DFT results

| crystal | symmetry | case | functional | remark | surface energy per unit area [J m⁻²] |
|---|---|---|---|---|---|
| cubic Mn$_{2}$FeGe | F$\bar{4}$3m, No. 216 | (111)-oriented surface | DFT (r2SCAN) | - | 1.70 |
| orthorhombic Mg$_{7}$Sn$_{3}$O$_{2}$ | Cmmm, No. 65 | (010)-oriented surface | DFT (r2SCAN) | - | 0.44 |
| monoclinic Lu$_{15}$GaO$_{16}$Se$_{8}$ | Cm, No. 8 | (010)-oriented surface | DFT (r2SCAN) | - | 1.02 |
| Th2C | R-3m | (0001) surface | DFT (r2SCAN) | - | 0.73 |
| orthorhombic MgNi$_{2}$Si$_{2}$ | Cmcm, No. 63 | (001)-oriented surface, no spin | DFT (r2SCAN) | - | 1.09 |
| tetragonal BaPd$_{2}$PbAs | P4/nmm, No. 129 | (111)-oriented surface | DFT (r2SCAN) | - | 0.64 |
| YCo9Si4 | I4/mcm | (112) surface | DFT (r2SCAN) | - | 2.33 |
| orthorhombic SrNi$_{5}$As$_{3}$ | Cmcm, No. 63 | (131)-oriented surface, no spin | DFT (r2SCAN) | - | 1.23 |
| CdS | P63mc | (11-23) surface | DFT (r2SCAN) | may be polar | 0.57 |
| cubic TaZn$_{3}$ | Pm$\bar{3}$m, No. 221 | (221)-oriented surface | DFT (r2SCAN) | - | 2.30 |
| delta-molybdenum mononitride | P6$_{3}$mc, No. 186 | (10$\bar{1}$1)-oriented surface | DFT (r2SCAN) | - | 2.33 |
| beta-antimony tribromide | - | (001)-oriented surface | r²SCAN+rVV10 | - | 0.16 |
| rhombohedral Ti$_{2}$NbMo$_{2}$ | R$\bar{3}$m, No. 166 | (12$\bar{3}$5)-oriented surface | DFT (r2SCAN) | - | 2.62 |
| trigonal ordered EuIn$_{1.5}$Al$_{0.5}$ | P3m1, No. 156 | (01$\bar{1}$2)-oriented surface | DFT (r2SCAN) | - | 0.83 |
| cubic ScW$_{24}$Mo$_{7}$ | Fm$\bar{3}$m, No. 225 | (331)-oriented surface | DFT (r2SCAN) | - | 3.52 |
| monoclinic ordered CdSnSb$_{0.5}$P$_{1.5}$ | C2, No. 5 | (20$\bar{1}$)-oriented surface | r²SCAN+rVV10 | may be polar | 0.78 |
| rhombohedral HoFeI | R$\bar{3}$m, No. 166 | (0001)-oriented surface | r²SCAN+rVV10 | - | 0.13 |
| hexagonal Gd$_{2}$PdAl$_{3}$ | P6$_{3}$/mmc, No. 194 | (10$\bar{1}$1)-oriented surface | DFT (r2SCAN) | - | 1.36 |
| tetragonal MgGa$_{2}$SnN$_{4}$ | I$\bar{4}$2m, No. 121 | (110)-oriented surface | r²SCAN+rVV10 | - | 2.07 |
| Ti3GaN | Cmcm | (010) surface | DFT (r2SCAN) | - | 2.42 |
| A15 Mo$_{3}$Ga | - | (310)-oriented surface | DFT (r2SCAN) | - | 2.93 |
| BaAl4 | I4/mmm | (110) surface | DFT (PBEsol) | - | 0.99 |
| tetragonal MgGa$_{2}$SiAs$_{4}$ | I$\bar{4}$2m, No. 121 | (110)-oriented surface | DFT (r2SCAN) | - | 0.72 |
| Hf3AlO | Cmcm | (001) surface | r²SCAN+rVV10 | - | 2.21 |
| Fe3Ni2N | P4132 | (100) surface | r²SCAN+rVV10 | - | 2.53 |
| rhombohedral Ba$_{3}$ZnO$_{4}$ | R$\bar{3}$c, No. 167 | (01$\bar{1}$5)-oriented surface | DFT (r2SCAN) | perhaps lowered by a distortion | 0.70 |
| barium tungstate-II | - | (001)-oriented surface | DFT (r2SCAN) | - | 0.49 |
| Lu3Fe7Co2 | R-3m | (02-21) surface | DFT (r2SCAN) | - | 1.93 |
| triclinic SrZn$_{15}$Si$_{8}$O$_{32}$ | P1, No. 1 | (121)-oriented surface | DFT (r2SCAN) | - | 0.74 |
| triclinic Ca$_{7}$Cd(O$_{2}$)$_{8}$ | P1, No. 1 | (100)-oriented surface | DFT (r2SCAN) | - | 0.56 |
| Ru5PtGa6 | Immm | (101) surface | RPBE | - | 1.66 |
| monoclinic Ag$_{2}$HgGeSe$_{3}$S | Cm, No. 8 | (001)-oriented surface | r²SCAN+rVV10 | - | 0.37 |